| compound | case | theory | remark | result |
|---|---|---|---|---|
| HBr over Ru(0001) partly covered by a (2×2) O adlayer of one-quarter monolayer in hcp threefold hollows | coverage 0.99 per nm², intact | r²SCAN+rVV10 | at best metastable, as a reacted form is lower in r2SCAN+rVV10 | shortest bond from adsorbate Br to surface Ru 2.65 Å; shortest hydrogen bond donated by the adsorbate's Br-H group, H···O distance 1.98 Å; largest adsorption-induced change in Br-H bond length 0.036 Å |
| WOCl4 adsorbed on bare W(110) | coverage 0.88 per nm², intact | r²SCAN+rVV10 | partly dissociated, with a bond stretched by over 18%; at best metastable, as a reacted form is lower in r2SCAN+rVV10 | deformation energy of the surface 0.53 eV; E<sub>def</sub>(adsorbate) 5.35 eV; interaction energy between the deformed adsorbate and the deformed surface -11.15 eV; ΔE<sub>c</sub>,nl on adsorption (nonlocal dispersion term) -0.87 eV; change in zero-point energy upon adsorption 0.00 eV; highest harmonic wavenumber of the adsorbate 540 1/cm |
| β-N<sub>4</sub>Si<sub>3</sub> | Y<sub>Si</sub>, charge +1, spin 1, about Cs symmetry, nucleus: N with 3 Si at 1.73 to 1.75 Å, 2.59 Å from the atom with the most spin | HSE06 hybrid DFT | - | nitrogen-14 hyperfine interaction tensor eigenvalue closest to zero 2.81 MHz; ¹⁴N A-tensor eigenvalue of intermediate magnitude 2.88 MHz; largest-magnitude principal value of the ¹⁴N hyperfine tensor 12.3 MHz; core-polarization correction to the ¹⁴N Fermi-contact hyperfine coupling -3.02 MHz |
| gas-phase reaction W(OEt)6 → W(OH)(OEt)5 + C2H4 | - | transition-state theory on ωB97M(2)//PBE0-D3(BJ) | not checked against measurements | log10 of the HPL rate constant k∞ in s⁻¹ at 200 °C -14.2; log10 of the HPL rate constant k∞ in s⁻¹ at 300 °C -9.3; log10 of the HPL rate constant k∞ in s⁻¹ at 400 °C -5.8 |
| the gas-phase dissociative electron attachment e⁻ + Si(SiCl3)Cl2 → Si(SiCl3)Cl⁻ + Cl | - | PBE0-D3(BJ)//ωB97X-D3(BJ) | not checked against measurements | minimum energy thermochemically required for the reaction at 0 K 1.17 eV |
| decomposition of Al(N(CH<sub>3</sub>)<sub>2</sub>)2* to Al(N(CH<sub>3</sub>)<sub>2</sub>)* and N(CH<sub>3</sub>)<sub>2</sub>* on the Al/Ni-terminated (110) surface of NiAl | - | rev-vdW-DF2 | this method puts whole depositions too far uphill | Δ<sub>r</sub>E for separately adsorbed species 0.81 eV |
| gas-phase reaction ZnH(OiPr) → ZnH2 + Me2CO | - | PBE0-D3(BJ) | not checked against measurements | enthalpy change of the reaction at 298 K 96.1 kJ/mol; reaction entropy change at 298 K, 1 bar 147 J/(mol K) |
| an isolated pair of neutral Rb and Mo atoms | lowest electronic state found, relative to the separate atoms | scalar-relativistic Hartree-Fock | not checked against measurements | energy relative to the separated atoms at R = 2.4 Å 2.355 eV; energy relative to the separated atoms at R = 2.6 Å 1.471 eV; energy relative to the separated atoms at R = 2.8 Å 0.909 eV; energy relative to the separated atoms at R = 3 Å 0.541 eV |